First-principles data

r2SCAN+rVV10 gives AsI3 (P-31m) a theoretical band gap of 2.11 eV. Experiment gives AsI3 (R-3) a band gap of 2.31 eV (90 K, indirect, optical absorption).
DFT (r2SCAN) predicts that Ca3Co8B6 (Fmmm) has a plasma frequency of 2.70 eV, a rms Fermi velocity of 2.89 ×10⁵ m/s, a resistivity times mean free path of 20.6 ×10⁻¹⁶ Ω m², a lowest plasma frequency of 2.52 eV, a highest plasma frequency of 2.93 eV and a resistivity times mean free path along best axis of 18.0 ×10⁻¹⁶ Ω m².
DFT (r2SCAN) gives YWB3 (P21/m) a plasma frequency of 3.67 eV, a rms Fermi velocity of 5.27 ×10⁵ m/s, a resistivity times mean free path of 20.6 ×10⁻¹⁶ Ω m², a lowest plasma frequency of 3.42 eV, a highest plasma frequency of 4.04 eV and a resistivity times mean free path along best axis of 17.7 ×10⁻¹⁶ Ω m².
DFT (r2SCAN) gives TiCu5Zn2 (I4/mmm) a quadrupole coupling size (Zn) of 4.77 MHz and a highest NQR line (Zn) of 1.43 MHz.
DFT (r2SCAN) predicts that Nd2Ir3Ge5 (Ibam) has an interband ε2 (3 eV) of 14 and an interband ε2 (5 eV) of 11.
DFT (r2SCAN) predicts that NiRh5Al6 (Immm) has a density of 7.81 g/cm³.
r2SCAN shifted to the HSE06 gap + SOC predicts that Ca6ThTe8 (Fm-3m) has a direct absorption at 589 nm of 0.25 per μm and an efficiency of an ideal solar cell 0.5 μm thick by direct absorption of 12.8 %.
DFT (r2SCAN) gives Zr3TaFe8 (R3m) a net moment of 1.22 μB/atom.
DFT (r2SCAN) predicts that CsRhTeO6 (P312) has a largest spin moment within a sphere of 0.87 μB.
r2SCAN+rVV10 shifted to the HSE06 gap gives KTlAgCl3 (P21/m) an onset of direct absorption at 1 per μm of 3.75 eV, a theoretical onset above band gap of 0.25 eV, an onset of direct absorption at 10 per μm of 4.89 eV, a direct absorption at 589 nm of 0.00 per μm and an efficiency of an ideal solar cell 0.5 μm thick by direct absorption of 0.5 %.
r2SCAN+rVV10 gives NaCePdSe3 (P21/m) a mean Bader charge (Na) of 0.87 e, a mean Bader charge (Ce) of 1.81 e, a mean Bader charge (Pd) of -0.01 e and a mean Bader charge (Se) of -0.89 e.
DFT (r2SCAN) gives Ca3Mn3N5 (P-1) a net moment of 0.00 μB/atom.
DFT (r2SCAN) gives B1 BaO an electron density of states mass of 1.2 m_e, an effective density of conduction states at 300 K of 3.2e+19 per cm³, a distance to the next conduction band of 4.11 eV, a hole mass of 1.0 m_e, a hole density of states mass of 3.8 m_e and an effective density of valence states at 300 K of 1.9e+20 per cm³.
DFT (r2SCAN) predicts that HfZrNb2 (Cmm2) has a field gradient Vzz (Hf) of -5.44 ×10²¹ V/m², a field gradient's asymmetry (Hf) of 0.92, a quadrupole coupling size (Hf) of 443 MHz, a highest NQR line (Hf) of 86.3 MHz, a field gradient Vzz (Zr) of -5.38 ×10²¹ V/m² and a field gradient's asymmetry (Zr) of 0.06.
DFT (r2SCAN) gives YZnAsS (R-3m) a shear modulus of 25.2 GPa, a Young's modulus of 67.4 GPa, a Poisson ratio of 0.34, a density of 4.93 g/cm³, a hydrostatic bulk modulus of 68.5 GPa and a universal anisotropy index of 0.78.
DFT (r2SCAN) gives ordered CuSe0.5S0.5 (P-4m2) an absorption of a small sphere in water (400 to 700 nm) of 61 μm²/μm³ and an absorption of a small sphere in water (700 to 1350 nm) of 3.2 μm²/μm³.